DFT results

## amorphous InGaZnO4 (cooled at 3 K/ps), O atom (bonded to 2 In and 2 Ga; 2.98 Å from the defect) at an O vacancy (charge 0; the missing O was bonded to 1 In, 1 Ga and 2 Zn; nearest metals Zn at 1.4 Å, Zn at 1.7 Å, In at 2.3 Å, Ga at 2.7 Å and Ga at 3.1 Å)
r²SCAN results
remark: not checked against measurements; a learned potential made the glass; includes a lasting rearrangement of the glass; with the core hole its sign may differ
initial-state O 1s core-level shift (CLS) from the mean O binding energy in the defect-free film: 0.56 eV
O 1s binding energy shift without final-state effects, relative to the same atom in the absence of the defect: 0.25 eV